Computed values

When Zr5Pb3Te (P63/mcm) (r2SCAN structure) is calculated with DFT-PBEsol, the ballistic conductance per unit area across the (0001) plane is 0.234 ×10¹⁵ S/m², the ballistic conductance per unit area across the (10-10) plane is 0.158 ×10¹⁵ S/m², the ballistic conductance per unit area across the (11-20) plane is 0.159 ×10¹⁵ S/m² and the ballistic conductance per unit area across the (10-11) plane is 0.212 ×10¹⁵ S/m². When Ga-doped polar orthorhombic HfO2 (Pca2₁) with Ga on 18.8% of cation sites and charge-compensating vacancies on 4.69% of O sites (stress-free, one Hf26Ga6O61 SQS, monodomain, 1 = long axis, 3 = polarization direction with fluorite as the nonpolar reference) is calculated with DFT-HSE06 (remark: not checked against measurements), the e33 is -1.57 C m⁻², the e31 is -1.60 C m⁻², the e32 is -1.13 C m⁻², the e15 is -0.25 C m⁻² and the e24 is 0.27 C m⁻². We ran DFT-r2SCAN on B1-phase AlN with Zn occupying 16.7% and Ti occupying 16.7% of cation sites (0 GPa, Al32Zn8Ti8N48 quasirandom supercell, single configuration) (remark: the same calculation in r2SCAN+rVV10 missed its lab check) and found that its relative energy (wurtzite phase = 0) is 290.8 meV per formula unit. When a Ga atom (neighbours O at 1.87, 1.88, 1.92, 1.94 and 2.22 Å; nearest metal Ga at 2.81 Å; 2.31 Å from the defect) at an O vacancy (charge +2; the missing O was bonded to 3 Ga; nearest metals Ga at 2.2 Å, Ga at 2.3 Å, Ga at 2.7 Å, Ga at 3.3 Å and Ga at 3.8 Å) in glassy Ga2O3 is calculated with r²SCAN ΔSCF (remark: not checked against measurements; a learned potential made the glass; without the cell's charged background, about 0.2 eV higher per unit of positive charge), the Ga 2p core-level shift (CLS) from the mean Ga binding energy in the pristine film is 0.54 eV. When the reaction Ru(dmbd)(CO)3 → C9H9O3Ru* + H* (by C-H scission; Ru(dmbd)(CO)3 = tricarbonyl(2,3-dimethylbutadiene)ruthenium) at a full inhibitor layer of aniline (bound by aniline → C6H6N* + ½ H2; 1.9 per nm²) on bare Ru(0001) (1.57 nm² cell, gas at 10 Pa) is calculated with transition-state theory on rev-vdW-DF2//r²SCAN+rVV10 (remark: not checked against measurements; an unconfirmed saddle; other bonds change too; with estimated vibrations), the log10 of the site-normalized net reaction rate in s⁻¹ at 150 °C, with competing channels neglected is 4.2, the log10 of the site-normalized net reaction rate in s⁻¹ at 250 °C, with competing channels neglected is 4.1 and the log10 of the site-normalized net reaction rate in s⁻¹ at 350 °C, with competing channels neglected is 4.1. We ran BEEF-vdW on rev-vdW-DF2 geometries on an ordered monolayer of the phosphonic acid C2H7O3P (R-PO(OH)2 → RPO3H* + ½ H2, R = ethyl) on bare Co(0001) substrate (packing density 3.17 molecules/nm², 1 per supercell) (remark: not checked against measurements) and found that its SAM formation energy per molecule vs the unfunctionalized surface and gas-phase precursor (negative if exothermic) is -1.29 eV and its bare-substrate work function is 5.14 eV. When bis(ethylcyclopentadienyl)ruthenium adsorbed on a full inhibitor layer of ethanol (bound by EtOH + OH* → C2H5O* + H2O; 5.9 per nm²) on a-HfO2 (6.7 OH/nm²) (slab cell with a surface area of 1.19 nm²) is calculated with r²SCAN+rVV10 (remark: not checked against measurements; one patch of a glass that a learned potential made), the molecular E_ads, negative for exothermic adsorption is -0.78 eV. When P on the Si site in orthorhombic titanium disilicide (Fddd, no. 70) (a < b < c) is calculated with RPBE (remark: not checked against measurements), the ΔE_f relative to the most stable P site (Ti-rich limit set by E_f = 0 for a native defect) is 0.00 eV, the ΔE_f relative to the most stable P site (Si-rich limit set by E_f = 0 for a native defect) is 0.00 eV and the relative formation energy of P (most stable site = 0) at chemical potentials midway between the two limits is 0.00 eV. We ran DFT-HSE06 on tetragonal HfO2 (P42/nmc) with cation sites 6.25% occupied by Al and O sites 1.56% vacant for compensation and 1.56% vacant uncompensated (0 GPa, Hf30Al2O62 quasirandom supercell, single configuration) (remark: not checked against measurements; the tetragonal cell is distorted, and is tetragonal only on average; the cell is held, and may deform if free) and found that its mean electronic dielectric constant is 4.47. We ran HSE06 on r²SCAN geometries on 4H-SiC (P63mc) with a substitutional As concentration of 3.0×10²¹/cm³ (6.25% of C lattice sites) (uncharged dopants in a regular array, each on a hexagonal site next to 4 silicon atoms, r2SCAN lattice as before doping, 3m symmetry at the dopant, SOC ignored) (remark: not checked against measurements; another form is close in energy, and other methods may prefer it; its carriers are neither clearly free nor bound; the valence band edge is ill-defined) and found that its doping shift ΔE_v of the lowest-energy component of the split VB edge is -0.400 eV, its spectral weight (SW) of the lowest of the levels split from the top of the valence band is 50 %, its energy of the second-lowest VBM-derived level in the doped crystal relative to the undoped VBM is 0.781 eV and its share of the valence-band-edge spectral weight in the second-lowest split level is 43 %. When anatase TiO2 with 1 Si for Ti in 8 formula units ((001) film at +2% biaxial strain, space group P-42m) is calculated with DD-PBE0 on r²SCAN+rVV10 geometries (remark: not checked against measurements), the calculated VBM–CBM gap is 3.13 eV. We ran CCSD(T)//ωB97X-D3(BJ) on the electron-capture-induced dissociation of vapor-phase V(OH) into OH and V⁻ (remark: not checked against measurements) and found that its thermochemical threshold E_th(0 K) is 3.99 eV.